First-principles data

## AuCu2Zn [I4/mmm], indium dopant on a gold site (In(Au)), 1 in 8
MS-B86bl results
DOS near EF (about ±0.4 eV): 0.299 states/eV per atom

## CoPd5 [R32]
HISS results
DOS near EF (about ±0.4 eV): 0.538 states/eV per atom
spin polarization ratio near the Fermi energy: -53.87 %
max. atomic spin moment ms: 2.708 Bohr magnetons

## CuAl2O4 [I41/amd], Cd substituting for Cu, 1 in 4
SCAN+rVV10 results
DOS near EF (about ±0.4 eV): 0.199 states/eV per atom
spin polarization ratio near the Fermi energy: -96.49 %
net spin magnetisation per cell: 3 Bohr magnetons
max. atomic spin moment ms: 0.766 Bohr magnetons

## La2AuAl7 [C222]
AM05 results
DOS near EF (about ±0.4 eV): 0.356 states/eV per atom

## Zr2CuSi4 [Cmcm]
r2SCAN+SOC results
DOS near EF (about ±0.4 eV): 0.265 states/eV per atom

## Ti12In3Sn [Pmmm]
r2SCAN+D3(BJ) results
DOS near EF (about ±0.4 eV): 1.340 states/eV per atom

## MgSc2ZrO [P4/mmm], neutral scandium vacancy (V(Sc)), 40-atom cell
BLYP results
DOS near EF (about ±0.4 eV): 0.699 states/eV per atom

## Zr2Fe3Ge [P6_3/mmc]
LDA results
DOS near EF (about ±0.4 eV): 0.766 states/eV per atom
spin polarization ratio near the Fermi energy: -10.75 %
max. atomic spin moment ms: 1.588 Bohr magnetons

## Mn5FeNi4 [P4/m]
AM05 results
DOS near EF (about ±0.4 eV): 0.951 states/eV per atom
spin polarization ratio near the Fermi energy: 0.67 %
max. atomic spin moment ms: 3.440 Bohr magnetons

## PtCu8 [I4/mmm], neutral N interstitial, 27-atom cell
r2SCAN results
DOS near EF (about ±0.4 eV): 0.310 states/eV per atom

## WGe2 (tungsten digermanide) [I4/mmm], vanadium dopant on a tungsten site, 1 in 9
HSE06 results
DOS near EF (about ±0.4 eV): 0.199 states/eV per atom

## V2Mn3CoSi2 [R3m], Ni substituting for Co, 1 in 4
HSE06 results
DOS near EF (about ±0.4 eV): 0.261 states/eV per atom

## IrCuAl2 [Cmme], tin dopant on an aluminum site (Sn(Al)) (12-fold site), 1 in 24
HISS results
DOS near EF (about ±0.4 eV): 0.103 states/eV per atom

## ScZr2InN [P4/mmm], neutral oxygen interstitial defect (O(i)), 30-atom cell
r2SCAN+rVV10 results
DOS near EF (about ±0.4 eV): 0.564 states/eV per atom

## CuGe4 [P3121]
r2SCAN+rVV10 results
DOS near EF (about ±0.4 eV): 0.389 states/eV per atom

## MgV2O4 [R3m], Al substituting for Mg (4-fold site), 1 in 4
r2SCAN+rVV10 results
DOS near EF (about ±0.4 eV): 0.337 states/eV per atom
spin polarization ratio near the Fermi energy: 99.96 %
net spin magnetisation per cell: 17 Bohr magnetons
max. atomic spin moment ms: 1.802 Bohr magnetons

## SrRu2IrGa4 [R-3m], neutral strontium vacancy (V(Sr)), 32-atom cell
r2SCAN results
DOS near EF (about ±0.4 eV): 0.524 states/eV per atom

## La2CuIn7 [P4mm], neutral indium vacancy (V(In)) (site 2 of 5), 30-atom cell
HSE12s results
DOS near EF (about ±0.4 eV): 0.311 states/eV per atom

## Ru4Pt [P6_3/mmc], palladium dopant on a platinum site (Pd(Pt)), 25% Pd
optB88-vdW results
DOS near EF (about ±0.4 eV): 0.957 states/eV per atom

## Y5Zr3N8 [R-3m], neutral yttrium vacancy (V(Y)) (site 2 of 3), 32-atom cell
PBEsol results
DOS near EF (about ±0.4 eV): 0.132 states/eV per atom

## CoAgAl3 [P3m1], gallium dopant on an aluminum site (Ga(Al)) (8-fold site), 1 in 18
r2SCAN results
DOS near EF (about ±0.4 eV): 0.299 states/eV per atom

## TaCoAl5 [P4/mmm], copper dopant on a cobalt site (Cu(Co)), 1 in 4
r2SCAN results
DOS near EF (about ±0.4 eV): 0.440 states/eV per atom

## Sc3GaO [Cmcm]
LDA results
DOS near EF (about ±0.4 eV): 0.721 states/eV per atom

## HfSnS2Te2 [P-3m1]
r2SCAN+rVV10 results
remark: doubtful
DOS near EF (about ±0.4 eV): 0.182 states/eV per atom